DFT results

Crystal, Symmetry, System, Method, "Nearest-neighbour Nb–N distance, charge state -1 [Å]", "Nb displacement from the ideal lattice site, charge state -1 [Å]"
Al7GaN8, "Cm, #8", "niobium incorporated on the aluminum sublattice, chemically ordered alloy, 4b site, 4 N neighbors, mean bond length 1.89 Å", DFT-HSE06, 2.08, 0.19